Computed values

- Ti4SiBi2, (101) film, about 9 Å thick (on the ordered crystal's own axes): GGA-PBEsol electronic DOS in a window of about ±0.2 eV centered on the Fermi energy 1.250 states/eV per atom
- Co-Cu-Ga compound Co4CuGa5 [P4/mmm], (110) surface plane, 8.0 Å thick film: r²SCAN electronic DOS in a window of about ±0.2 eV centered on the Fermi energy 0.462 states/eV per atom, maximum spin magnetic moment on a single atom 1.225 Bohr magnetons
- Mn-Co-Ga compound MnCo5Ga6 [Immm], (001) surface plane, 12.0 Å thick film: r²SCAN electronic DOS in a window of about ±0.2 eV centered on the Fermi energy 0.389 states/eV per atom, degree of spin polarisation around EF 0.42 %, maximum spin magnetic moment on a single atom 3.517 Bohr magnetons
- nickel tin antimonide Ni2SnSb, (010)-cut slab, thickness t ≈ 10 Å (ordered-cell indices), In substitution at the outermost Sn sites: HISS electronic DOS in a window of about ±0.2 eV centered on the Fermi energy 0.349 states/eV per atom
- Mo-Cr compound MoCr, (010)-cut slab, ~11 Å thick ({110} of the parent cubic lattice): LDA (VWN) electronic DOS in a window of about ±0.2 eV centered on the Fermi energy 0.968 states/eV per atom
- ordered MgIn0.75Ga0.25 (110) [P4/mmm], 11.3 Å thick film: r2SCAN+rVV10 (remark: doubtful) electronic DOS in a window of about ±0.2 eV centered on the Fermi energy 0.492 states/eV per atom
- Ti2RhSi2 [P4/mbm]: vdW-DF3-opt1 electronic DOS in a window of about ±0.2 eV centered on the Fermi energy 0.575 states/eV per atom
- manganese iron germanide MnFeGe [Pmmn], (010) surface plane, 9.4 Å thick film: mBEEF electronic DOS in a window of about ±0.2 eV centered on the Fermi energy 0.704 states/eV per atom, degree of spin polarisation around EF -46.30 %, maximum spin magnetic moment on a single atom 4.006 Bohr magnetons
- Mo-Pt-Cu compound MoPt5Cu4 [P4/mmm], (110) surface plane, 5.8 Å thick film: HSE electronic DOS in a window of about ±0.2 eV centered on the Fermi energy 0.471 states/eV per atom
- Au3 Bi1 In1 Sb1 (010) [P21/m], 6.1 Å thick film: GAM (remark: doubtful) electronic DOS in a window of about ±0.2 eV centered on the Fermi energy 0.372 states/eV per atom
- RuPtNi2Al2, (110) film, about 8 Å thick: r²SCAN electronic DOS in a window of about ±0.2 eV centered on the Fermi energy 0.698 states/eV per atom
- Ga1 In4 Se2 Te3 (010) [R3m], 8.4 Å thick film: GGA-PBEsol electronic DOS in a window of about ±0.2 eV centered on the Fermi energy 0.281 states/eV per atom